## PtCu2In (space group P4/mmm)
HSEsol results
calculated bandgap: 0.00 eV